Calculated properties

compound, system, theory, remark, lattice thermal conductivity at 300 K (free paths limited by boundaries to 20 nm) [W/(m K)], lattice thermal conductivity at 300 K (free paths limited by boundaries to 100 nm) [W/(m K)], lattice thermal conductivity at 300 K (free paths limited by boundaries to 1000 nm) [W/(m K)]
3C-silicon carbide, "Ti(i), q = +4, defect density 1×10²⁰ cm⁻³, without phonon-carrier scattering", r2SCAN + T-matrix and Boltzmann transport, this method missed its lab check on dopants that give free carriers; the defect's scattering is probably a little low; may not be converged in the phonon mesh, 24.8, 50.1, 94.5